DFT results

LaAl3O6(10-1) (C2/c), terminated by Al over 2 O, from the bulk band edges by DFT-HSE06 → electron affinity (EA) 2.1 eV
barium orthoborate(10-11) (R-3c), terminated by O over BaBO, from the bulk band edges by DFT-HSE06 → electron affinity (EA) -1.2 eV
KReO4 (I41/a), (101) surface, ending in O over O, Re and O, from the bulk band edges by DFT-r2SCAN → electron affinity (EA) 4.6 eV
baddeleyite-type hafnium oxide(10-1), terminated by O over Hf, from the bulk band edges by DFT-r2SCAN → electron affinity (EA) 2.3 eV [lab value: HfO2 (phase not stated): electron affinity = 2.5 eV]